Calculations on the conversion of NH3* and Br* into NH2* and HBr* over the silicon-terminated (10-11) facet of hexagonal MoSi2 with harmonic transition-state theory on optB88-vdW//rev-vdW-DF2 (remark: the same calculation in rev-vdW-DF2 missed its lab check on barriers; the surface itself rearranges) yield a log10 of the forward rate coefficient in s⁻¹ per surface site at 200 °C, for unit coverages of the reactants of -0.2, a log10 of the forward rate coefficient in s⁻¹ per surface site at 300 °C, for unit coverages of the reactants of 2.1 and a log10 of the forward rate coefficient in s⁻¹ per surface site at 400 °C, for unit coverages of the reactants of 3.7.